Simulation summary

PBEsol0+SOC predicts that Mg2Zn2STe3 (space group Pmm2, #25) (remark: without LO-TO splitting) has a highest optical phonon frequency at Γ of 344 cm⁻¹. PET-OMAD-S (machine-learned potential) predicts that GaAlP2 (space group P3m1, #156) ([1-100], [0001] shear strain component = +1.2%) has an E(ε) − E(0) of 0.354 meV per atom and a shear component of the stress tensor of 0.446 GPa. DFT (r2SCAN) predicts that CaPt2GaSi (space group I4mm, #107) has an enthalpy of formation of -0.94 eV atom⁻¹. DFT (r2SCAN) predicts that Ti2PtAl5 (space group Cmmm, #65) has a room-temperature resistivity of 15.1 μΩ cm. optB88-vdW gives Ca2Rh2Hg (space group Immm, #71) (remark: doubtful: it includes the strain energy of another functional's geometry) an enthalpy of formation of -0.49 eV atom⁻¹. DFT (PBEsol) gives wurtzite MgTe an orientation-averaged phonon thermal conductivity at 300 K of 8.599 W/m·K, a κ_lat ⊥ c at 300 K of 8.150 W/m·K, a lattice thermal conductivity parallel to c (300 K) of 9.497 W/m·K and an isotropic average of the lattice thermal conductivity tensor at 300 K in the absence of isotopic disorder of 8.838 W/m·K. DFT (r2SCAN) gives BaPbF6 (space group R-3, #148) ([1-100], [0001] shear strain component = +6.75%) (remark: without LO-TO splitting) a highest optical phonon frequency at Γ of 515 cm⁻¹. DFT (r2SCAN) gives Na2CdSSe (space group Cm) an average volume per atom of 23.7 Å³ per atom.